titanium diboride (space group P6/mmm), Cu diffusion by exchange with a vacancy, occupying the Ti lattice site, associated with a missing Ti atom / PBEsol on r2SCAN geometries (remark: not checked against measurements; an upper bound; activation energies built on it missed their lab check) / migration barrier (within the (001) plane): 4.87 eV / upper bound on the migration barrier (in all three dimensions): 8.76 eV / top of the highest hop in which the guest moves (above the lowest guest-vacancy pair): 0.72 eV
interstitial Bi in amorphous SiO2, Fermi energy at midgap / DFT (r2SCAN) (remark: not checked against measurements; a learned potential made the glass) / most stable charge state: 0.00 e
Cl_O in amorphous In-Ga-Zn-O (In:Ga:Zn = 1:2:1), EF = EC, relative to ½Cl2 and ½O2, O site with neighbors Ga (1.84 Å), Ga (1.93 Å), In (2.10 Å) and Zn (2.30 Å) in the pristine host / HISS (remark: a learned potential made the glass; not checked against measurements; one site in one model; includes a lasting rearrangement of the glass) / formation energy (charge +1): 2.64 eV
gaseous Si(OtBu)2, name: bis(tert-butoxo)silicon / ωB97M-V without VV10//ωB97X-D3(BJ) / dipole moment: 2.01 D
neutral aqueous hydrolysis of GaCl2(H2O)–AsH2 (a cluster mimicking GaAs) at the Ga–As bond, hydrolysis pathway, in pure water, 3 extra water molecules treated explicitly / LC-ωPBE-D3(BJ)/SMD//B3LYP-D4 (remark: this method missed its lab check; the change with temperature is unreliable; the metal has fewer neighbors than in many solids, so may react far more easily than its film; the metal may hold too few waters; ωB97M-V's barriers on metals are below measured ones) / log10 of the Eyring rate per bond in s⁻¹ (80 °C, in pure water): 4.7 / log10 of the Eyring rate per bond in s⁻¹ (160 °C, in pure water): 4.5
tetragonal barium titanium oxide, As at the O position (As_O), site 1b, first coordination shell 2 × Ti, average site–Ti distance 2.05 Å / DD-RSH-CAM (remark: the perfect host is probably unstable at 0 K; an unsure finite-size correction; this method missed its lab check) / transition level above valence band (+5/+3): 2.24 eV / transition level below conduction band (+5/+3): 2.12 eV
dissociation of adsorbed SiClCH3 into SiCH3* and Cl* on Si-terminated Mo3Si(110) / RPBE//rev-vdW-DF2 (remark: not checked against measurements) / reaction energy (each species adsorbed separately): -0.03 eV
lone Ni adatom on TiN(111) with O filling all the sites that the next N layer would occupy, without surface reaction / r2SCAN+rVV10 (remark: this method missed its lab check; an idealized termination) / binding energy against the free atom (positive if bound): 2.52 eV
anatase titanium(IV) oxide (space group I4_1/amd), Y–H defect pair (Y_Ti–H_i), ground-state configuration in each charge state / hybrid DFT (HSE06) (remark: not checked against measurements) / lowest principal value of the elastic dipole (positive if it expands the crystal) (charge 0): 18.8 eV / middle principal value of the elastic dipole (positive if it expands the crystal) (charge 0): 21.4 eV / highest principal value of the elastic dipole (positive if it expands the crystal) (charge 0): 28.1 eV
indium monoarsenide (space group F-43m), CTB on (111), twinned by rotation, not reflection, both in-plane axes shortened by 2% / DFT (r2SCAN) (remark: not checked against measurements) / fault energy: 11.1 mJ/m²
6-layer stack of H-MoTe2 in AbA BcB AbA BcB AbA BcB stacking, stacking listed bottom to top, anions in uppercase / HSE06-D3(BJ) on r2SCAN+rVV10 geometries (remark: not checked against measurements) / electrostatic potential step (vacuum above minus below): -51.4 mV / out-of-plane 2D polarization (positive upward): -0.455 pC/m
bare Cu(100) substrate, ordered monolayer of the phosphonic acid C8H19O3P (R-PO(OH)2 → RPO3H* + ½ H2, R = octyl), 3.94 molecules per square nanometre, with 1 in the computational cell / r2SCAN+rVV10 on rev-vdW-DF2 geometries (remark: not checked against measurements) / reaction energy per molecule (from the uncoated surface and the gas, negative if favourable): -2.50 eV / work function of the uncoated surface: 4.69 eV
oxygen vacancy near the a-HfO2/a-Al2O3 interface, site in the amorphous HfO2 film, 0.5 Å off interface 2, bonds to 1 aluminum and 3 hafnium / hybrid DFT (HSE06) (remark: one site in one model; a metastable level; not converged with the cell's size; a lower structure may be missing; this method missed its lab check) / transition level above valence band of amorphous HfO2 (+2/+1): 4.35 eV / transition level below conduction band of amorphous HfO2 (+2/+1): 1.21 eV / transition level above valence band of amorphous Al2O3 (+2/+1): 4.10 eV / transition level below conduction band of amorphous Al2O3 (+2/+1): 1.34 eV
monoclinic hafnium dioxide (space group P2_1/c), Ti–vacancy defect pair (Ti_Hf–V_O), charge +1, spin 1/2, on the O site with 3 Hf at a mean 2.08 Å, about C1 symmetry, nucleus: Hf with 7 O at 2.04 to 2.24 Å, 3.43 Å from the atom with the most spin / hybrid DFT (HSE06) (remark: hardly checked against measurements for such a metal; the isotropic part lacks core polarization) / isotropic ¹⁷⁷Hf hyperfine coupling a: 5.81 MHz / axial ¹⁷⁷Hf hyperfine coupling b (A∥ = a + 2b): 0.24 MHz
a shorted capacitor of polar (Pca21) Hf0.5Zr0.5O2 (001) between Mo(110) electrodes, 8 cation planes thick, ordered alloy, bcc Mo strained to fit the film, abrupt single-domain model, polarization counted from cubic fluorite, polarized from bottom to top, with one O vacancy between cation planes 3 and 4 from the bottom, on a site that is fourfold in the bulk, one per 79 Å², neutral cell / RPBE on r2SCAN+rVV10 geometries (remark: not checked against measurements) / vacancy formation energy (relative to O2 at 0 K, uncorrected): 5.59 eV
Re3N (space group P-6m2) / DFT (r2SCAN) (remark: not checked against measurements) / Fermi surface area summed over both spins: 36.0 Å⁻² / mean Fermi velocity: 6.78 ×10⁵ m/s / density of states at the Fermi level: 0.415 states/(eV atom)